{"compound": "4H-carborundum", "space_group": "P6₃mc, #186", "system": "pair made of a substitutional P impurity at the Si site and the C self-interstitial, 4H polytype, charge +1, spin 1, on the hexagonal site of Si, about Cs symmetry, nucleus: Si with 4 C at 1.79 to 1.88 Å, 1.79 Å from the atom with the most spin, mean of 2 alike", "method": "r²SCAN on HSE06 geometries", "remark": "the isotropic part lacks core polarization", "²⁹Si Fermi contact term [MHz]": -33.0, "anisotropic part b of the silicon-29 hyperfine interaction (where A∥ = a + 2b) [MHz]": -4.08}
{"compound": "diamond cubic elemental silicon", "system": "pair made of Al on a lattice site and S on a lattice site, charge 0, spin 1/2, about Cs symmetry, nucleus: Si with 1 S at 2.30 Å and 3 Si at 2.34 to 2.38 Å, 4.16 Å from the atom with the most spin, mean of 2 alike", "method": "hybrid DFT (HSE06)", "remark": "the isotropic part lacks core polarization", "²⁹Si Fermi contact term [MHz]": -3.89, "anisotropic part b of the silicon-29 hyperfine interaction (where A∥ = a + 2b) [MHz]": -3.85}
{"compound": "α-quartz silicon(IV) oxide", "system": "pair made of a substitutional F impurity at the O site and a substitutional F impurity at the O site, charge -1, spin 1/2, about C1 symmetry, nucleus: Si with 1 F at 1.65 Å, 2 O at 1.70 Å and 1 Si at 2.35 Å, part of the defect and with the most spin", "method": "PBEsol on HSE06 geometries", "remark": "this charge is never the stable one; the isotropic part lacks core polarization", "²⁹Si Fermi contact term [MHz]": -542, "anisotropic part b of the silicon-29 hyperfine interaction (where A∥ = a + 2b) [MHz]": -37.5}
{"compound": "β-trisilicon tetranitride", "system": "N self-interstitial, charge -2, spin 1/2, about C1 symmetry, nucleus: Si with 4 N at 1.70 to 1.76 Å, 2.89 Å from the atom with the most spin", "method": "hybrid DFT (HSE06)", "remark": "this charge is never the stable one; the isotropic part lacks core polarization", "²⁹Si Fermi contact term [MHz]": 5.90, "anisotropic part b of the silicon-29 hyperfine interaction (where A∥ = a + 2b) [MHz]": -0.56}